trigonal lithium zirconium nitride in P-3m1, trigonal
functional: r²SCAN, of the electrons alone, at long wavelengths
optical birefringence: 0.549
real part of the refractive index: 2.610

orthorhombic SrScO4B in Pnma, orthorhombic
functional: r²SCAN, of the electrons alone, at long wavelengths
optical birefringence: 0.028
real part of the refractive index: 1.820

rhombohedral magnesium cadmium sulfide (Mg3CdS4) in R-3m, rhombohedral
functional: HSEsol, of the electrons alone, at long wavelengths
optical birefringence: 0.008
real part of the refractive index: 2.350

V2O5 in P4/n
functional: r²SCAN, of the electrons alone, at long wavelengths
optical birefringence: 0.510
real part of the refractive index: 2.318
observed: V2O5 (Pmmn): refractive index = 2.42

SrAl2SiO3N2 in P212121
functional: r²SCANh, of the electrons alone, at long wavelengths
optical birefringence: 0.028
real part of the refractive index: 1.788

triclinic bismuth nickelate
functional: HSE06, on the structure from r²SCAN+U, of the electrons alone, at long wavelengths
optical birefringence: 0.175
real part of the refractive index: 2.586

tetragonal Zr3SiO8 in I-42m, tetragonal
functional: PBE0, of the electrons alone, at long wavelengths
optical birefringence: 0.059
real part of the refractive index: 2.080

CaMg3(CO3)4 in R-3
functional: r²SCAN, of the electrons alone, at long wavelengths
optical birefringence: 0.172
real part of the refractive index: 1.632
observed: CaMg3(CO3)4 (huntite, R32): refractive index = 1.615 (at 589 nm, single value for anisotropic crystal)

tetragonal silver cadmium oxide (Ag2CdO4) in I41/amd, tetragonal
functional: r²SCANh, of the electrons alone, at long wavelengths
optical birefringence: 0.784
real part of the refractive index: 2.448

orthorhombic barium neodymium oxide (BaNd2O4) in Pnma, orthorhombic
functional: r²SCAN, of the electrons alone, at long wavelengths
optical birefringence: 0.045
real part of the refractive index: 2.051

monoclinic strontium gallium arsenide (Sr3Ga2As4) in C2/c, monoclinic
functional: r²SCANh, of the electrons alone, at long wavelengths
optical birefringence: 0.209
real part of the refractive index: 2.942

Ca2Si2As3P in C2
functional: r²SCANh, of the electrons alone, at long wavelengths
optical birefringence: 0.133
real part of the refractive index: 2.954

monoclinic potassium sodium erbium iodide (KNa2ErI6) in C2, monoclinic
functional: r²SCAN, of the electrons alone, at long wavelengths
optical birefringence: 0.014
real part of the refractive index: 1.838

calcite lutetium borate in R-3c, rhombohedral
functional: r²SCANh, of the electrons alone, at long wavelengths
optical birefringence: 0.074
real part of the refractive index: 1.774

orthorhombic aluminum tantalum oxide (AlTa2O6) in Cmmm, orthorhombic
functional: r²SCANh, of the electrons alone, at long wavelengths
optical birefringence: 0.463
real part of the refractive index: 2.393

AgAlO2 in P63/mmc
functional: r²SCAN0, of the electrons alone, at long wavelengths
optical birefringence: 0.099
real part of the refractive index: 2.138

triclinic Mg3La2SrSb2O12 in P1, triclinic
functional: r²SCANh, of the electrons alone, at long wavelengths
optical birefringence: 0.013
real part of the refractive index: 1.920

tetradymite (Bi2Te2S)
functional: r²SCAN, of the electrons alone, at long wavelengths
optical birefringence: 1.013
real part of the refractive index: 4.132

Co2FeO4 in Imma
functional: HSE06, on the structure from r²SCAN+U, of the electrons alone, at long wavelengths
optical birefringence: 0.069
real part of the refractive index: 2.339

ilmenite-type manganese(II) titanate
functional: HSE06, on the structure from r²SCAN+U, of the electrons alone, at long wavelengths
optical birefringence: 0.175
real part of the refractive index: 2.248
observed: size of the birefringence = 0.27 (pyrophanite, at 589 nm), refractive index = 2.21 (pyrophanite, single crystal, at 589 nm, along c, natural mineral)

orthorhombic magnesium zinc selenide (Mg4ZnSe5) in Cmc21, orthorhombic
functional: HSEsol, of the electrons alone, at long wavelengths
optical birefringence: 0.028
real part of the refractive index: 2.146

hexagonal barium monoaluminate in P63, hexagonal
functional: r²SCANh, of the electrons alone, at long wavelengths
optical birefringence: 0.001
real part of the refractive index: 1.670

monoclinic KNbO8P2 in P21/c, monoclinic
functional: r²SCAN, of the electrons alone, at long wavelengths
optical birefringence: 0.097
real part of the refractive index: 1.649

MgSnN2 in Pna21
functional: r²SCAN, of the electrons alone, at long wavelengths
optical birefringence: 0.076
real part of the refractive index: 2.347